We ran LAK on r²SCAN geometries on a Ga atom (bonded to 4 O; 3.22 Å from the defect) at an O vacancy holding two H (charge 0; as two H on metals; the missing O was bonded to 1 Ga and 3 Zn; nearest metals Zn at 1.7 Å, Zn at 2.0 Å, Ga at 2.3 Å, Zn at 2.9 Å and Ga at 3.2 Å) in non-crystalline In–Ga–Zn oxide with [In]:[Ga]:[Zn] = 1:3:2 (remark: such values missed their lab check; a learned potential made the glass) and found that its C_Q (e²qQ/h) of ⁷¹Ga is -19.3 MHz.
We ran DD-PBE0 on HSE06 geometries on an Ag-on-Hf substitution in monoclinic hafnia (P2_1/c) (charge 0, spin 1/2, about C1 symmetry, nucleus: Hf with 7 O at 2.07 to 2.16 Å, 2.07 Å from the atom with the most spin) (remark: the isotropic part lacks core polarization) and found that its ¹⁷⁷Hf Fermi contact hyperfine interaction is -23.2 MHz and its ¹⁷⁷Hf anisotropic hyperfine parameter b (A∥ = a + 2b) is 0.64 MHz.
We ran r2SCAN meta-GGA on an O atom (bonded to 2 In and 1 Ga; 2.87 Å from the defect) at an O vacancy (charge +2; the missing O was bonded to 2 Ga and 2 Zn; nearest metals Ga at 2.1 Å, Zn at 2.2 Å, Zn at 2.3 Å, Ga at 2.4 Å and In at 3.4 Å) in amorphous InGaZnO4 cooled from the melt at 3 K/ps (remark: such values missed their lab check; a learned potential made the glass) and found that its NQCC C_Q for ¹⁷O is 4.38 MHz and its asymmetry ηQ of the quadrupole coupling tensor is 0.12.
When Ag3Sn intermetallic (Pmmn) (D0a, axes ordered b < c < a, [001] tension with all other stress components relaxed to zero) is calculated with DFT (PBEsol) (remark: the same calculation in r2SCAN missed its lab check; in r2SCAN an instability sets in before the peak), the tensile σ_ideal (first true-stress peak) is 5.64 GPa.